First-principles data

Within r²SCAN+rVV10, ZrGeF$_{6}$ (P2/c) is found to have a computed bandgap in the monolayer limit of 5.21 eV.

Within HSE, HfTeSe$_{4}$ (P2/m) is found to have a computed bandgap in the monolayer limit of 1.50 eV.

Sr6IrAu (C2/m) was studied in r²SCAN+rVV10, where its computed bandgap in the monolayer limit equals 0.00 eV.

Within r²SCAN+rVV10, Ge$_{2}$AsS$_{2}$ (C2/m) is found to have a computed bandgap in the monolayer limit of 0.00 eV.